{"formula": "CaZn2(OH)6·2H2O", "sg": "P2_1/c", "xc": "r2SCAN", "elastic constant C44 [GPa]": 15.7, "elastic constant C55 [GPa]": 10.8, "elastic constant C66 [GPa]": 22.0, "elastic constant C15 [GPa]": 5.4, "elastic constant C25 [GPa]": 1.1, "elastic constant C35 [GPa]": 4.5}
{"formula": "Tl2HgO2", "sg": "P2_1/c", "xc": "r2SCAN+rVV10", "NN Hg–O separation [angstrom]": 1.99, "NN Tl–O separation [angstrom]": 2.44}
{"formula": "YSbS", "sg": "P4/nmm", "case": "121Sb Mössbauer spectrum", "xc": "r2SCAN", "Sb Mössbauer isomer shift with respect to InSb [mm/s]": -0.91, "e²qQ for Sb [mm/s]": 15.90, "principal component of the electric field gradient at the antimony site [×10²¹ V/m²]": -36.3, "Sb quadrupolar asymmetry parameter η_Q": 0.00}
{"formula": "C8H2ClIN2S2Se2", "sg": "Pc", "xc": "r2SCAN+rVV10", "average electron effective mass [m_0]": 7.00}